When the neutral Si vacancy (site 1 of 3) in SnSi5Ge6 (space group P2) (24-atom supercell, referenced to the pure elements) is calculated with HSE (remark: doubtful: it includes the strain energy of another functional's geometry), the formation energy is 2.96 eV. We ran HSE on neutral S on the Se site (site 4 of 5) in Zn4Be2SSe5 (space group P3m1) (48-atom supercell, referenced to the pure elements) and found that its formation energy is -0.35 eV. When a neutral Rb vacancy in RbNa2Au3Bi2 (space group R-3m) (32-atom cell, from the pure elements) is calculated with PBEsol+D3, the formation energy is 2.18 eV. When a neutral Cu interstitial in WBa3O5Cl2 (space group P2_1/m) (44-atom supercell, referenced to the pure elements) is calculated with GGA-PBEsol (remark: doubtful: it relaxed to a cell whose proportions differ from the given one's by over 8%), the formation energy is 3.53 eV. When a neutral Au-on-Ag antisite (site 1 of 7) in AuAg12Sn3 (space group Amm2) (32-atom cell, from the pure elements) is calculated with SevenNet-l3i5 (machine-learned potential), the formation energy is -0.14 eV. When the neutral N vacancy (site 3 of 6) in TaW4MoN6 (tantalum tungsten molybdenum nitride) (space group P3m1) (48-atom supercell, referenced to the pure elements) is calculated with GGA-PBEsol, the formation energy is 1.47 eV. When the neutral As vacancy (site 2 of 7) in In2Ga2Al3As7 (indium gallium aluminum arsenide) (space group Cm) (56-atom supercell, referenced to the pure elements) is calculated with r²SCAN (remark: doubtful), the formation energy is 2.47 eV. When a neutral Al vacancy in NaAlP2S6 (space group Fdd2) (40-atom cell, from the pure elements) is calculated with GGA-PBEsol, the formation energy is 5.50 eV. When neutral interstitial Sb in BaIn4Sb2 (barium indium antimonide) (space group C2/m) (28-atom supercell, referenced to the pure elements) is calculated with GGA-PBEsol, the formation energy is 0.56 eV. We ran LDA on the neutral S vacancy (5-fold site) in Sn2Ge3S2Se3 (space group Cm) (50-atom supercell, referenced to the pure elements) (remark: doubtful: it includes the strain energy of another functional's geometry) and found that its formation energy is 2.19 eV. We ran PET-OMAD-S (machine-learned potential) on neutral interstitial N in Hf4ZrTiN6 (hafnium zirconium titanium nitride) (space group P3) (36-atom supercell, referenced to the pure elements) and found that its formation energy is 2.92 eV. When a neutral Fe vacancy (site 1 of 4) in MnFe15 (space group Pm-3m) (32-atom cell, Fe-rich) is calculated with MS-B86bl (remark: doubtful: it includes the strain energy of another functional's geometry), the formation energy is 2.69 eV. We ran PET-OMat-S (machine-learned potential) on neutral Se on the S site (site 4 of 5) in Pb5Mg2S5Se2 (space group Cm) (42-atom supercell, referenced to the pure elements) and found that its formation energy is 0.08 eV. We ran LDA on the neutral N vacancy (next to 2 Hf and 4 Ti) in Ti3HfC2N2 (space group P4/mmm) (32-atom supercell, referenced to the pure elements) (remark: doubtful: it includes the strain energy of another functional's geometry) and found that its formation energy is 4.27 eV. We ran HSE on the neutral Si vacancy (site 3 of 4) in W3MoSi8 (tungsten molybdenum silicide) (space group P4/mmm) (48-atom supercell, referenced to the pure elements) (remark: doubtful: it includes the strain energy of another functional's geometry) and found that its formation energy is 3.09 eV. We ran GGA-PBEsol on the neutral Te vacancy (site 2 of 2) in Zn4SSeTe2 (space group R3m) (32-atom supercell, referenced to the pure elements) and found that its formation energy is 2.93 eV.